DFT results

one-shot HSE06 on r2SCAN+rVV10 orbitals and geometries predicts that a vacuum-separated HfO2 (111) slab containing 8 cation planes and constructed from the non-centrosymmetric orthorhombic structure (space group Pca2_1) (polar axis c, bare) (remark: not checked against measurements) has a parent bulk phase energy with the monoclinic (P21/c) bulk set to zero of 71.9 meV per cation.
LDA on r2SCAN+rVV10 geometries gives an isolated slab with 3 metal-atom layers built from bulk P42/nmc Hf0.5Zr0.5O2 in the (101) orientation (indexed on a 3.6 × 3.6 × 5.2 Å cell, Hf and Zr in alternate planes, with 4 H2O taken up on each face per 45 Å² cell) (remark: not checked against measurements) a parent bulk phase energy with the monoclinic (P21/c) bulk set to zero of 84.7 meV per cation.